Simulation summary

With DFT-HSE06, we obtain for a fluorine–boron defect pair (F<sub>i</sub>–B<sub>Ge</sub>) in zinc-blende SiGe (an ordered alloy, charge -1, spin 1/2, about Cs symmetry, nucleus: Si with 4 Ge at 2.35 to 2.40 Å, 2.35 Å from the atom with the most spin) (remark: this charge is never the stable one; probably depends on the cell's size; the isotropic part lacks core polarization) a weakest principal silicon-29 hyperfine coupling of -53.7 MHz, an intermediate-magnitude principal value of the ²⁹Si hyperfine tensor of -54.1 MHz and a ²⁹Si A-tensor eigenvalue of greatest magnitude of -58.0 MHz.
With DD-PBE0 on HSE06 geometries, we obtain for Cr on Ti's site in anatase TiO2 (I41/amd) (charge +1, spin 1/2, about Cs symmetry, nucleus: O with 1 Cr at 1.90 Å and 2 Ti at 1.96 to 1.98 Å, 1.9 Å from the atom with the most spin, mean of 2 alike) an a<sub>iso</sub>(¹⁷O) of 2.46 MHz, a ¹⁷O anisotropic hfi parameter (A∥ − a)/2 of -5.54 MHz, a C<sub>Q</sub>(¹⁷O) of -3.36 MHz and a N↑ − N↓ in the atom's Voronoi cell of 0.018 electrons.